DFT results

STi₃(110) surface (#63), film 9.4 angstroms in thickness by HSE12 → theoretical band gap 0.00 eV; vs expt.: bulk STi3 (phase not stated): band gap 0 eV (metallic, no gap)
AsBaPd(112̄0) surface (#187), film 6.5 angstroms in thickness by PBEsol+DMFT → theoretical band gap 0.00 eV
Co₃MoTi₄(110) surface (#123), film 6.4 angstroms in thickness by hybrid DFT (HSE06) → theoretical band gap 0.00 eV
Mo2S3Te (Pmc21), sheet, 2 layers by sX-LDA → theoretical band gap 0.68 eV